| Formula | Symmetry | System | Method | Remark | Result |
|---|---|---|---|---|---|
| S vacancy with added H near the interface of amorphous HfO$_{2}$ on monolayer WS$_{2}$ | - | 1.5 Å from interface 1 in monolayer WS$_{2}$ | HSE06+D3(BJ) | one site in one model; not checked against measurements | energy required to remove the H atom to a free neutral atom at fixed defect charge -2 2.67 eV |
| the reaction Si2H6* → SiH3SiH2* + H* on Si-terminated tetragonal MoSi2(112) precovered with 5.6 I per nm² | - | 1.24 nm² cell | rev-vdW-DF2 | the barrier may be far too high, as the path may not begin at the reactant's lowest pose; the surface itself rearranges; the layer rearranges into a higher form than its reference, and a lower one may exist; the search may have missed a lower arrangement of the layer | d(Si–H) at the transition state for the bond being cleaved 2.12 Å; magnitude of the imaginary vibrational wavenumber at the saddle point, slab kept rigid 433 1/cm; q$_{ads}$(TS), net Bader charge -0.25 e; ZPE(TS) − ZPE(reactant state) -0.04 eV |
| bare Si(100), with buckled dimers (p(2×2)) | - | one impact of a neutral 25 eV Xe atom, incident along the normal, on a line that passes 1.79 Å from Si at the top and 0.84 Å from Si 1.4 Å below the top, slab at 0 K, at the moment of the greatest force on the projectile | RPBE on r2SCAN geometries | not checked against measurements; one trajectory, not a mean | potential energy relative to the slab at rest and the projectile at infinity 6.84 eV |
| the aqueous cleavage of the Si-Br bond of Si(SiH3)3-Br (a cluster model of silicon after a halogen's etch) by water | - | 1 further explicit water, in pure water, associative path | LC-ωPBE-D3(BJ)/SMD//B3LYP-D4 | this method missed its lab check; rough, as its top isn't a saddle | Gibbs energy of activation at 25 °C taken as the largest increase from the reactants or any preceding minimum 71.3 kJ/mol; log10(k$_{Eyring}$/s⁻¹) per bond at 25 °C in pure water 0.3 |
| In-Ga-O in the amorphous phase (In:Ga at. ratio 3:1) | - | O atom (neighbours In at 2.09 Å (which has 5 O), In at 2.11 Å (6 O), In at 2.27 Å (6 O), In at 2.40 Å (6 O); 2.71 Å from the defect) at interstitial H (charge -1; as H on metal; nearest metals Ga at 1.6 Å, In at 2.4 Å, In at 3.1 Å, In at 3.3 Å and Ga at 3.6 Å) | r2SCAN ΔSCF | not checked against measurements; a learned potential made the glass; usually not the lowest form at this charge; includes a lasting rearrangement of the glass; without the cell's charged background, about 0.2 eV higher per unit of positive charge | E$_{B}$(O 1s) − ⟨E$_{B}$(O 1s, defect-free film)⟩ -0.57 eV |
| wurtzite indium mononitride | - | palladium interstitial | r2SCAN with HSE06 band edges | a lower state may be missing; a further charge may be stable; this method missed its lab check | most positive stable charge 2 e; lowest value of q among the stable charge states 0.00 e |
| Si$_{28}$B$_{24}$N$_{54}$C$_{8}$H$_{10}$ model of amorphous SiBCN with 8 at.% hydrogen | - | one Xe atom, at one cell's bottleneck, in a ring of 5 Si, 2 B, 2 C and 5 N atoms, centred 1.78 Å from the nearest atom of the undisturbed glass, closest contact Xe to B 2.46 Å | r2SCAN on r2SCAN+rVV10 geometries | not checked against measurements; the glass is a bond-switching model | permeation barrier (highest point on the lowest-barrier path through the glass, relative to the free gas) 3.52 eV; diffusion barrier (highest point on the lowest-barrier path through the glass, relative to the lowest-energy site) 3.70 eV |
| bare (111)-oriented rhodium surface | - | ordered monolayer of the thiol C10H5F17S (R-SH → RS* + ½ H2, R = 1H,1H,2H,2H-perfluorodecyl) | rev-vdW-DF2 | this kind of calculation missed its lab check | packing density with the lowest energy per molecule among 2.3, 2.68 and 3.22 2.68 molecules/nm² |
| α-aluminum(III) oxide | R$\bar{3}$c, #167 | hafnium dopant on an aluminum site adjacent to a vacancy on the oxygen sublattice, charge 0, spin 1/2, about C1 symmetry, nucleus: O with 4 Al at 1.85 to 2.02 Å, 3.27 Å from the atom with the most spin | r2SCAN on HSE06 geometries | in a test radical the isotropic part was over 25% off the all-electron value | ¹⁷O Fermi contact term -32.8 MHz; axial component of the ¹⁷O hyperfine tensor, (A∥ − A$_{iso}$)/2 -5.30 MHz |
| Ru(acac)2(CO)2 adsorbed on Ru(0001) precovered with 5.7 CO per nm² | - | 1.59 nm² cell, acac: acetylacetonate | rev-vdW-DF2 | this method missed its lab check on clean surfaces | adsorption energy (negative values indicate binding) -2.96 eV; ΔE$_{ads}$ relative to the clean surface (positive = weaker adsorption) -0.07 eV |
| orthorhombic Hf$_{0.5}$Zr$_{0.5}$O$_{2}$ capacitor with TiN(111) electrodes | - | O atom (bonded to 1 Zr at 2.02 Å and 3 Ti at 2.09 to 2.11 Å; 3.0 Å from the defect's centre; 1.1 Å outside the electrode's outer plane that the polarization points towards) at interstitial N (1.4 Å outside the electrode's outer plane that the polarization points towards) in a stack | LAK ΔSCF on r2SCAN geometries | atoms' shifts narrowly missed their lab check; one small model of the interface; the stack's own moments are left out; the shift's zero is unsure by a few tenths of an eV | O 1s core-level shift from the average 3–5.5 Å-from-metal line of undefected orthorhombic Hf$_{0.5}$Zr$_{0.5}$O$_{2}$ -0.27 eV |
| zinc-blende GaAs | F-43m | interstitial As, net spin 0 μB at charge +1 and 1 μB at charge 0, in a metastable form at charge +1 | DD-r2SCAN | such values missed their lab check | emission FWHM at 0 K for electron capture in charge state +1 0.10 eV |
| GaN(0001) after 1.9 HCl per nm² adsorb on a surface having three Ga–OH and one Ga–H$_{2}$O per four top-layer Ga atoms | - | reaction HCl(g) → HCl(surface, split or whole), simulation cell with a 1.05 nm² cross-section parallel to the surface | r2SCAN+rVV10 | not checked against measurements; a rebuilt layer, which a real surface needn't reach; the polar slab has an unscreened field; the starting surface has a lower form | average reaction energy from zero to this coverage -1.87 eV; coverage-averaged reaction energy, 1.0 nm⁻² → this coverage -2.09 eV |
| H$_{3}$O⁺-mediated Si–Ge bond hydrolysis in Si(GeH$_{3}$)$_{3}$–GeH$_{3}$ (SiGe cluster model) in aqueous solution | - | 3 additional explicit water molecules, 1 M etchant, direct pathway without adduct formation | ωB97M-V/SMD//B3LYP-D4 | this method missed its lab check; the change with temperature is unreliable; probably too high, as the hydronium must stay beside the bond; ωB97M-V's barriers for Ge and SiGe are far above those from measured etch rates | Gibbs energy of activation at 80 °C taken as the largest increase from the reactants or any preceding minimum 200.3 kJ/mol; log10 of the Eyring rate constant per bond (s⁻¹) at 80 °C and 1 M etchant -16.8; Gibbs energy of activation at 160 °C taken as the largest increase from the reactants or any preceding minimum 216.5 kJ/mol; log10 of the Eyring rate constant per bond (s⁻¹) at 160 °C and 1 M etchant -13.2 |
| gaseous SiMe2F(NHSiMe3) | - | name: fluorodimethyl(trimethylsilylamino)silane | G0W0@ωB97X-D3(BJ)//ωB97X-D3(BJ) | - | negative of the energy of occupied level 13 relative to vacuum, counted from the highest, degenerate levels grouped 14.8 eV; negative of the energy of occupied level 14 relative to vacuum, counted from the highest, degenerate levels grouped 15.1 eV; negative of the energy of occupied level 15 relative to vacuum, counted from the highest, degenerate levels grouped 15.2 eV; negative of the energy of occupied level 16 relative to vacuum, counted from the highest, degenerate levels grouped 15.9 eV; negative of the energy of occupied level 17 relative to vacuum, counted from the highest, degenerate levels grouped 16.6 eV; negative of the energy of occupied level 18 relative to vacuum, counted from the highest, degenerate levels grouped 17.7 eV |
| a-InGaZnO (In:Ga:Zn = 2:1:3) | - | Ga atom (bonded to 4 O; 3.21 Å from the defect) at an O vacancy holding one H (charge +1; as H on metal; the missing O was bonded to 3 In; nearest metals In at 2.1 Å, In at 2.2 Å, In at 2.6 Å, Ga at 2.7 Å and Ga at 3.2 Å) | DFT (r2SCAN) | not checked against measurements; a learned potential made the glass; without the cell's charged background, about 0.2 eV higher per unit of positive charge; with the core hole its sign may differ | initial-state gallium 1s core-electron binding energy minus its mean value in the film without defects 0.32 eV; initial-state chemical shift of the Ga 1s XPS binding energy from the same atom's defect-free value 0.15 eV |
| Zr(NEtMe)4 adsorbed on W(110), with half a layer of O in threefold hollows (2×1) | - | 0.59 intact molecules per nm² | rev-vdW-DF2 | not checked against measurements; at best metastable, as a reacted form is lower in r2SCAN+rVV10 | E$_{ads}$ (negative for stable adsorption) -2.19 eV |
| rock salt magnesium monoxide | - | boron dopant on a magnesium site adjacent to a hydrogen interstitial, charge +1, spin 1/2, about Cs symmetry, nucleus: O with 1 B at 1.51 Å and 5 Mg at 2.10 to 2.38 Å, 1.51 Å from the atom with the most spin, mean of 2 alike | DD-PBE0 on HSE06 geometries | this charge is never the stable one | ¹⁷O Fermi contact term -42.8 MHz; axial component of the ¹⁷O hyperfine tensor, (A∥ − A$_{iso}$)/2 -9.44 MHz; quadrupolar coupling constant χ of oxygen-17 -4.42 MHz; N↑ − N↓ in the atom's Voronoi cell 0.054 electrons |
| W(CH$_{3}$)$_{6}$* → W(CH$_{2}$)(CH$_{3}$)$_{5}$* + H* on Cl-precovered, Si-terminated tetragonal WSi$_{2}$(112) (6.4 Cl/nm²) | - | 1.24 nm² of surface per periodic cell | optB88-vdW//rev-vdW-DF2 | the same calculation in rev-vdW-DF2 missed its lab check on clean surfaces' barriers; the layer has a lower arrangement that the search missed; the surface itself rearranges; the layer rearranges into a higher form than its reference, and a lower one may exist; may include a further rebuilding of the surface; only an estimate, as no saddle converged | energy of the activated complex relative to the reactant in the gas phase 0.49 eV |
| the reaction Pt(MeCp)(CH3)3(g) + 3/8 CH3OH(g) → Pt(s) + cyclo[C(CH2)CHCHCHCH](g) + 3/2 C2H2(g) + 3/8 CO(g) + 17/4 H2(g) | - | - | ωB97M(2) with measured sublimation enthalpies | the same calculation in ωB97M-V missed its lab check | reaction enthalpy at 298 K 4.62 eV |
| H-terminated 4H-SiC(0001) (one H per surface Si atom) | - | etch step (*C)3Si• + HF(g) → (*C)3SiF + H(g) (the dangling bond taking F from HF), computational cell spanning 0.98 nm² in the surface plane | r2SCAN+rVV10 | on the hexagonally stacked one of this polytype's two terraces | highest occupied orbital energy of the initial slab on the absolute vacuum scale -5.37 eV; vacuum-aligned LUMO level of the starting slab -3.63 eV; dipole change Δμ per cell along the outward surface normal (TS minus starting surface) -0.08 e Å |
| uncovered Re(0001) surface | - | etch step CCl4(g) → CCl3 (on 2 Re) + Cl (on 3 Re), where the CCl3 is held only through its Cl, with no bond from its C to the surface (CCl4 breaking its C-Cl bond), simulation cell with a 1.05 nm² cross-section parallel to the surface | r2SCAN+rVV10 | not checked against measurements | net energy change ΔE from infinitely separated reactants to the lowest-energy product structure found for the same dissociation (whether or not bonded as in the equation) -3.91 eV |
| O in a subsurface interstitial site below the Si-terminated (021) surface of C49-TiSi$_{2}$ | - | axes a < c < b, 1.2 O atoms/nm², most stable site 2.37 to 4.73 Å deep | rev-vdW-DF2 | the real surface would probably be partly covered by its own adatoms | wavenumber ν̃ of the lowest of three localised oxygen vibrations in a static lattice 319 1/cm; middle of the three vibrational frequencies of O (host atoms fixed) 488 1/cm; frequency ν of the stiffest of the three localized O modes with the host held fixed 600 1/cm |
| a-Y$_{2}$Si$_{2}$O$_{7}$ | - | one H2O molecule, lowest-energy site in one cell, centered 2.55 Å from the nearest atom of the pristine glass, shortest contact H–O 1.66 Å | rev-vdW-DF2 on r2SCAN+rVV10 geometries | not checked against measurements; a learned potential made the glass; for the intact gas, which may also react with the glass | incorporation energy E$_{inc}$ (free-gas reference, negative means bound) -1.06 eV |
| TiO$_{2}$:Be,Sb (rutile, 1 Be_Ti + 2 Sb_Ti in 16 f.u.) | - | lowest-energy configuration in the search, zero-stress geometry, symmetry P1, a ≤ b along the parent rutile axes | r2SCAN+rVV10 | this method missed its lab check; the rutile cell is partly reconstructed; the rutile cell can't hold a distortion that may lower it; the cell is polar, so this may be a frozen ferroelectric's response; undoped rutile TiO2 comes out much too soft | polar soft-mode frequency ω$_{SM}$ along a 80 1/cm; polar soft-mode frequency ω$_{SM}$ along b 80 1/cm; soft-mode frequency along the c axis 77 1/cm; soft-mode dielectric strength normalised to the sum over all polar phonons (E ∥ a) 0.34; relative weight of the soft mode in the phonon part of the permittivity (E ∥ b) 0.13; c-axis soft-mode contribution normalized to the c-axis ionic dielectric constant 0.46 |
| WC | P-6m2 | Rh migration by the vacancy mechanism, on C's site, paired with a vacancy of C | DFT (r2SCAN) | not checked against measurements; the host rearranges differently round the pair and the lone vacancy | solute–vacancy binding enthalpy at 0 K (positive when the pair is bound) 1.16 eV |
| Al$_{2}$Ti | Cmmm, #65 | nitrogen interstitial adjacent to a vacancy on the aluminum sublattice, vacancy at the Al 2b Wyckoff site, a axis shorter than b axis | DFT (r2SCAN) | - | relaxation volume V$_{rel}$ calculated with a supercell of 216 lattice sites -0.6 Å3; shortest defect–Al distance 1.96 Å; N defect to vacant-site-center distance 2.04 Å; QTAIM charge of the N defect atom -2.20 e |
| Mo-site Fe next to a S-site O in an unsupported 2H-MoS$_{2}$ monolayer | - | - | r2SCAN+rVV10 | - | stable charge state at midgap Fermi level 0.00 e |
| Sn on Ga's site with added F near the interface of amorphous HfO2 on amorphous InGaZnO4 | - | 1.1 Å into the amorphous InGaZnO4 from interface 1 | HISS | one site in one model; a metastable level in HSE06; includes a wider rearrangement of the stack; the same calculation in HSE06 missed its lab check | Fermi level above the amorphous InGaZnO$_{4}$ VBM at which charge states +1 and 0 have equal formation energy 1.87 eV |
| GaN:Zn,Ge (12.5 and 12.5 cat%, respectively), layered hexagonal structure with the layers fixed flat | - | 0 GPa, Ga$_{36}$Zn$_{6}$Ge$_{6}$N$_{48}$ quasirandom supercell, single configuration | r2SCAN+rVV10 | not checked against measurements | energy relative to the wurtzite phase 451.6 meV per formula unit |
| fluorinated monoclinic ZrO2(-111), with 18.0 F per nm² | - | ligand transfer F* + AlCl(CH3)2 → CH3* + AlFCl(CH3), which hands CH3 to a top Zr atom (originally bonded to 5 F and 3 O; already with 1 CH3 in place of as many F), 1.33 nm² cell | r2SCAN+rVV10 | the starting surface has a lower form; the surface is metastable, as it has a lower form | ΔZPE_ads (before reaction) 0.06 eV; ZPVE correction to ΔE$_{rxn}$ (separated products relative to separated reactants) 0.04 eV |
| boron-doped amorphous silica (4 B per 15 Si, Si$_{30}$B$_{8}$O$_{72}$ supercell) | - | reaction Si-O + HCl → Si-Cl + H-O of one molecule with one Si-O bond, for one representative 1.62 Å Si–O bond, attacked Si coordinated by 4 O, leaving O by 2 Si, Si–O–Si angle 151° | r2SCAN+rVV10 | the glass is a bond-switching model | zero-point shift in the energy of the molecular precursor state at the bond (free gas and empty glass as reference) 0.05 eV; ZPE correction to ΔE$_{rxn}$ (relative to the separated gas molecule and glass) 0.15 eV |